Formula, Case, Method, Remark, Result
bare Cu(111), "C atom (bonded to 3 H and O; one of 4 alike) of intact adsorbed Sn(OMe)4, coverage 1.14 per nm²", r2SCAN on r2SCAN+rVV10 geometries, "partly dissociated, with a bond stretched by over 18%", initial-state Bader charge of C (no core hole) 0.52 e; range of initial-state C 1s core-level shifts among like atoms (max − min) 0.19 eV
clean Ta(110), "C atom (in C5H12AlO; bonded to H, O and 2 C) of reacted AlMe2(OiPr) (split into C5H12AlO (on Ta) and H (on Ta)), 0.81 nm⁻² coverage", r2SCAN on r2SCAN+rVV10 geometries, other products may be lower, initial-state Bader charge of C (no core hole) 0.44 e; q_Bader(C) with the core hole (hole charge included) -0.64 e; increase in the adsorbate's Bader electron population with the core hole (an overestimate of the charge transfer) 0.61
"clean NiSi(010) (Pnma setting, b the shortest axis)", "C atom (bonded to H, 2 C and Hf; one of 5 alike) of intact adsorbed HfCp(NMe2)3, 0.44 nm⁻² coverage", r2SCAN on r2SCAN+rVV10 geometries, "the thin slab distorts; the surface is metastable, as it has a lower form", initial-state Bader charge of C (no core hole) -0.17 e; range of initial-state C 1s core-level shifts among like atoms (max − min) 0.13 eV
"hydroxylated α-cristobalite SiO₂(101) (single silanols, 4.9 OH/nm²)", "C atom (in C2H6O2Sb; bonded to 2 H, O and C) of the adsorbed product of the step O-Sb(OEt)2* + H2O → O-Sb(OH)(OEt)* + EtOH (earlier: Sb(OEt)3 binds at O-H and loses OEt as EtOH), 0.61 nm⁻² coverage", r2SCAN on r2SCAN+rVV10 geometries, the product may have lower forms, initial-state Bader charge of C (no core hole) 0.48 e
a-Al₂O₃ (7.2 OH/nm²), "C atom (bonded to N and 3 C; one of 2 alike) of intact adsorbed W(NtBu)2(NMe2)2, 0.45 nm⁻² coverage", r2SCAN on r2SCAN+rVV10 geometries, "one small patch, and a learned potential made the glass; the surface is metastable, as it has a lower form; at best metastable, as a reacted form is lower", initial-state Bader charge of C (no core hole) 0.47 e; q_Bader(C) with the core hole (hole charge included) -0.65 e; increase in the adsorbate's Bader electron population with the core hole (an overestimate of the charge transfer) 0.10; range of initial-state C 1s core-level shifts among like atoms (max − min) 0.28 eV
wurtzite ZnO(101̄0) face after fluorination to 11.9 F atoms per nm², "C atom (bonded to 3 H and Si; one of 2 alike) of intact adsorbed SiMe2(NMe2)2, 0.75 nm⁻² coverage", r2SCAN on r2SCAN+rVV10 geometries, "the surface is metastable, as it has a lower form; a bond of the surface opens", initial-state Bader charge of C (no core hole) -0.75 e; q_Bader(C) with the core hole (hole charge included) -1.42 e; increase in the adsorbate's Bader electron population with the core hole (an overestimate of the charge transfer) 0.08; range of initial-state C 1s core-level shifts among like atoms (max − min) 0.15 eV
clean 4H-SiC(112̄0) surface, "C atom (bonded to 3 H and C; one of 2 alike) of intact adsorbed acetylacetone (enol), 0.93 nm⁻² coverage", r2SCAN on r2SCAN+rVV10 geometries, "at best metastable, as a reacted form is lower", initial-state Bader charge of C (no core hole) 0.01 e; q_Bader(C) with the core hole (hole charge included) -1.11 e; increase in the adsorbate's Bader electron population with the core hole (an overestimate of the charge transfer) 0.33; range of initial-state C 1s core-level shifts among like atoms (max − min) 0.17 eV
pristine C54 TiSi₂(001), "C atom (bonded to 3 H and N; C-N 1.47 Å; one of 3 alike) of intact adsorbed W(NtBu)2(NMe2)2, 0.64 nm⁻² coverage", r2SCAN on r2SCAN+rVV10 geometries, "the thin slab distorts; the surface is metastable, as it has a lower form; partly dissociated, with a bond stretched by over 18%; a bond of the surface opens", initial-state Bader charge of C (no core hole) 0.31 e; q_Bader(C) with the core hole (hole charge included) -0.80 e; increase in the adsorbate's Bader electron population with the core hole (an overestimate of the charge transfer) 0.54; range of initial-state C 1s core-level shifts among like atoms (max − min) 0.08 eV
clean W(110), "C atom (bonded to H, 2 C and Mo, and to W of the surface; C-C 1.45 to 1.53 Å, C-Mo 2.32 Å, C-surface W 2.33 Å) of intact adsorbed Mo(C6H6)2, 0.88 nm⁻² coverage", r2SCAN on r2SCAN+rVV10 geometries, "partly dissociated, with a bond stretched by over 18%", initial-state Bader charge of C (no core hole) -0.38 e; q_Bader(C) with the core hole (hole charge included) -1.22 e; increase in the adsorbate's Bader electron population with the core hole (an overestimate of the charge transfer) 0.90
a-Ta₂O₅ (4.7 OH/nm²), "C atom (in C3H8AlO2; bonded to 3 H and C; one of 2 alike) of the adsorbed product of the step O-AlMe(OiPr)* + H2O → O-Al(OH)(OiPr)* + CH4 (earlier: AlMe2(OiPr) monomer binds at O-H and loses Me as CH4), 0.79 nm⁻² coverage", r2SCAN on r2SCAN+rVV10 geometries, "one small patch, and a learned potential made the glass; the surface is metastable, as it has a lower form; the product may have lower forms", initial-state Bader charge of C (no core hole) 0.01 e; q_Bader(C) with the core hole (hole charge included) -1.10 e; increase in the adsorbate's Bader electron population with the core hole (an overestimate of the charge transfer) 0.06; range of initial-state C 1s core-level shifts among like atoms (max − min) 0.07 eV
"hydroxylated monoclinic ZrO2(-111), with 4.5 bridging OH per nm²", "C atom (bonded to 2 H, C and Si) of intact adsorbed Si(nPr)Cl3, coverage 0.75 per nm²", r2SCAN on r2SCAN+rVV10 geometries, "partly dissociated, with a bond stretched by over 18%; at best metastable, as a reacted form is lower; a bond of the surface opens", initial-state Bader charge of C (no core hole) -0.59 e; q_Bader(C) with the core hole (hole charge included) -1.35 e; increase in the adsorbate's Bader electron population with the core hole (an overestimate of the charge transfer) 0.16
pristine β-Si₃N₄(101̄0), "C atom (bonded to 3 H and C) of intact adsorbed acetic acid, 0.76 nm⁻² coverage", r2SCAN on r2SCAN+rVV10 geometries, "at best metastable, as a reacted form is lower; a bond of the surface opens", initial-state Bader charge of C (no core hole) 0.07 e; q_Bader(C) with the core hole (hole charge included) -1.12 e; increase in the adsorbate's Bader electron population with the core hole (an overestimate of the charge transfer) 0.17